crystal & space group & theory & remark & result \\
\hline
Cu4In3Bi & C2/m, no. 12 & DFT (PBEsol) & - & average volume per atom 18.8 Å³ per atom \\
PuCo2 & Fd-3m, no. 227 & DFT (r2SCAN) & - & DOS within ~0.2 eV of EF 2.010 states/eV per atom; degree of spin polarisation around EF 34.51 %; largest atomic spin magnetic moment 4.688 Bohr magnetons \\
K4NiPdSe4 & C2/m, no. 12 & DFT (PBEsol) & doubtful & orientationally averaged effective hole mass (harmonic average) 2.595 m0 \\
Ba2LaBiO6 & R-3 & DFT (PBEsol) & doubtful: the cell is unstable against strain in DFT & elastic stiffness constant C11 165.8 GPa; elastic stiffness constant C12 115.2 GPa; elastic stiffness constant C13 77.66 GPa; elastic stiffness constant C33 157.0 GPa; elastic stiffness constant C44 -0.66 GPa \\